Calculated properties

Ca0.5Sc0.5Cu2Si2 (space group I4/mmm), statistically disordered mixed crystal; r2SCAN meta-GGA; mixing energy: 7.1 meV/atom; interaction parameter: 0.141 eV per shared site; density: 4.92 g/cm³; volume above Vegard's law: -0.1 %
Nb1.286Hf3.714Te4 (space group I4/m), statistically disordered mixed crystal; r2SCAN meta-GGA; mixing energy: -20.4 meV/atom; interaction parameter: -0.192 eV per shared site; density: 10.11 g/cm³; volume above Vegard's law: -0.3 %
La3Ta0.5Sb0.5O7 (space group Cmcm), statistically disordered mixed crystal; r2SCAN meta-GGA; mixing energy: -0.3 meV/atom; interaction parameter: -0.014 eV per shared site; density: 6.83 g/cm³; volume above Vegard's law: 0.1 %
Pb0.378Mg0.622Se (space group Fm-3m), random alloy; r²SCAN+rVV10; mixing energy: 64.2 meV/atom; interaction parameter: 0.546 eV per shared site; density: 6.02 g/cm³; volume above Vegard's law: 1.9 %
HfMn1.5Al0.5 (space group P6_3/mmc), statistically disordered mixed crystal; r2SCAN meta-GGA; mixing energy: -14.8 meV/atom; interaction parameter: -0.118 eV per shared site; density: 9.30 g/cm³; volume above Vegard's law: 1.1 %
Cd0.625Cr0.375Se (space group P6_3mc), statistically disordered mixed crystal; r²SCAN+rVV10; mixing energy: 35.5 meV/atom; interaction parameter: 0.303 eV per shared site; net spin moment: 0.75 μB/atom; density: 5.28 g/cm³; volume above Vegard's law: -0.4 %
GaTe0.636Se0.364 (space group P6_3/mmc), statistically disordered mixed crystal; r²SCAN+rVV10; mixing energy: 13.2 meV/atom; interaction parameter: 0.114 eV per shared site; density: 5.24 g/cm³; volume above Vegard's law: 0.9 %
LaCu0.75Ga0.25O3 (space group R-3c), statistically disordered mixed crystal; r2SCAN meta-GGA; mixing energy: 12.6 meV/atom; interaction parameter: 0.335 eV per shared site; net spin moment: 0.00 μB/atom; density: 7.22 g/cm³; volume above Vegard's law: 0.2 %
Zn0.756Pb0.244S (space group F-43m), statistically disordered mixed crystal; r2SCAN meta-GGA (remark: The cell didn't keep the structure that is given, since its atoms moved up to 1.6 Å from their sites and it was strained by 4%, so its values are those of a distorted form); mixing energy: 52.2 meV/atom; interaction parameter: 0.565 eV per shared site; density: 4.95 g/cm³; volume above Vegard's law: -3.3 %
Mn0.25Fe0.75Sn2 (space group I4/mcm), statistically disordered mixed crystal; r2SCAN meta-GGA; mixing energy: 7.9 meV/atom; interaction parameter: 0.126 eV per shared site; net spin moment: 0.00 μB/atom; density: 8.31 g/cm³; volume above Vegard's law: -0.8 %
SnS0.25Te0.75 (space group Pnma), random alloy; r²SCAN+rVV10; mixing energy: 20.0 meV/atom; interaction parameter: 0.214 eV per shared site; density: 6.03 g/cm³; volume above Vegard's law: 1.5 %
In0.25Ga0.75Se (space group R3m), statistically disordered mixed crystal; r²SCAN+rVV10; mixing energy: 10.5 meV/atom; interaction parameter: 0.112 eV per shared site; density: 5.16 g/cm³; volume above Vegard's law: 0.2 %
Sc0.5Y0.5Si (space group Cmcm), statistically disordered mixed crystal; r2SCAN meta-GGA; mixing energy: 30.1 meV/atom; interaction parameter: 0.241 eV per shared site; density: 3.95 g/cm³; volume above Vegard's law: 0.5 %
Ti3Ga0.25Ge0.75C2 (space group P6_3/mmc), statistically disordered mixed crystal; r2SCAN meta-GGA; mixing energy: -6.6 meV/atom; interaction parameter: -0.212 eV per shared site; density: 5.38 g/cm³; volume above Vegard's law: -0.1 %
La2NiPt0.75Ti0.25O6 (space group P2_1/c), statistically disordered mixed crystal; r²SCAN+U; mixing energy: -0.2 meV/atom; interaction parameter: -0.012 eV per shared site; net spin moment: 0.00 μB/atom; density: 7.91 g/cm³; volume above Vegard's law: 0.0 %
Hf0.5Zr0.5C (space group Fm-3m), random alloy; r2SCAN meta-GGA; mixing energy: 3.2 meV/atom; interaction parameter: 0.025 eV per shared site; density: 9.54 g/cm³; volume above Vegard's law: 0.0 %
Sr0.1Ba0.9WO4 (space group I4_1/a), statistically disordered mixed crystal; r2SCAN meta-GGA; mixing energy: 2.3 meV/atom; interaction parameter: 0.151 eV per shared site; density: 6.33 g/cm³; volume above Vegard's law: 0.0 %
Mo0.881Cr0.119Si2 (space group P6_222), statistically disordered mixed crystal; r2SCAN meta-GGA; mixing energy: 8.7 meV/atom; interaction parameter: 0.248 eV per shared site; density: 6.20 g/cm³; volume above Vegard's law: 0.3 %
NbSe0.5S1.5 (space group P6_3/mmc), statistically disordered mixed crystal; r²SCAN+rVV10; mixing energy: 1.7 meV/atom; interaction parameter: 0.013 eV per shared site; net spin moment: 0.26 μB/atom; density: 4.91 g/cm³; volume above Vegard's law: 0.6 %
Zr5Ag0.714Al0.286Sb3 (space group P63/mcm), random alloy; r2SCAN meta-GGA; mixing energy: -2.6 meV/atom; interaction parameter: -0.114 eV per shared site; net spin moment: 0.00 μB/atom; density: 7.82 g/cm³; volume above Vegard's law: 0.0 %
CaCu0.5Rh1.5Si2 (space group I4/mmm), statistically disordered mixed crystal; r2SCAN meta-GGA; mixing energy: 34.6 meV/atom; interaction parameter: 0.462 eV per shared site; density: 5.69 g/cm³; volume above Vegard's law: 0.2 %
CdSe0.486S0.514 (space group F-43m), statistically disordered mixed crystal; r²SCAN+rVV10; mixing energy: 3.7 meV/atom; interaction parameter: 0.029 eV per shared site; density: 5.22 g/cm³; volume above Vegard's law: -0.1 %
WS1.485Te0.515 (space group R3m), statistically disordered mixed crystal; r²SCAN+rVV10; mixing energy: 27.4 meV/atom; interaction parameter: 0.215 eV per shared site; density: 7.94 g/cm³; volume above Vegard's law: 3.9 %
Pt3Ge0.5Al0.5 (space group I4/mcm), random alloy; r2SCAN meta-GGA; mixing energy: -5.3 meV/atom; interaction parameter: -0.084 eV per shared site; density: 17.55 g/cm³; volume above Vegard's law: 0.1 %
MoSe0.75S1.25 (space group P6_3/mmc), statistically disordered mixed crystal; r²SCAN+rVV10; mixing energy: 2.3 meV/atom; interaction parameter: 0.015 eV per shared site; density: 5.65 g/cm³; volume above Vegard's law: 0.6 %
Ba0.625Sr0.375Cu2O2 (space group I41/amd), random alloy; r2SCAN meta-GGA; mixing energy: 2.0 meV/atom; interaction parameter: 0.042 eV per shared site; density: 5.86 g/cm³; volume above Vegard's law: 0.0 %
Mg0.111Zn0.889Se (space group F-43m), random alloy; r²SCAN+rVV10; mixing energy: 5.7 meV/atom; interaction parameter: 0.115 eV per shared site; density: 5.09 g/cm³; volume above Vegard's law: 0.0 %
BaZr0.619Ti0.381O3 (space group Pm-3m), statistically disordered mixed crystal; r2SCAN meta-GGA; mixing energy: 3.6 meV/atom; interaction parameter: 0.076 eV per shared site; density: 6.12 g/cm³; volume above Vegard's law: 0.6 %
Pb0.238Ti0.762O2 (space group P4_2/mnm), statistically disordered mixed crystal; r2SCAN meta-GGA; mixing energy: 38.7 meV/atom; interaction parameter: 0.641 eV per shared site; density: 5.77 g/cm³; volume above Vegard's law: 0.7 %
ZrFeSi0.75P0.25 (space group Pnma), random alloy; r2SCAN meta-GGA; mixing energy: -0.3 meV/atom; interaction parameter: -0.005 eV per shared site; net spin moment: 0.00 μB/atom; density: 6.41 g/cm³; volume above Vegard's law: 0.0 %
In0.631Ga0.369P (space group F-43m), statistically disordered mixed crystal; r²SCAN+rVV10; mixing energy: 19.6 meV/atom; interaction parameter: 0.169 eV per shared site; density: 4.59 g/cm³; volume above Vegard's law: -0.1 %
IrSbS0.5Te0.5 (space group P213), random alloy; r2SCAN meta-GGA; mixing energy: 51.4 meV/atom; interaction parameter: 0.617 eV per shared site; density: 10.58 g/cm³; volume above Vegard's law: 0.8 %